{"compound": "α-cristobalite SiO2(101) with 4.9 single silanols per nm²", "system": "band of the rock of CH3 bonded to Mo (mixed with the Mo-C stretch of CH3 bonded to Mo; the lower in wavenumber of 2 such; one mode per cell) at the reacting site after the step O-MoCl4* + AlMe3 → O-MoMeCl3* + AlMe2Cl (earlier: MoCl5 binds at O-H and loses Cl as HCl), 1.6 nm² cell", "method": "rev-vdW-DF2", "remark": "such values missed their lab check in r2SCAN+rVV10; the product may have lower forms", "harmonic vibrational frequency [1/cm]": 616}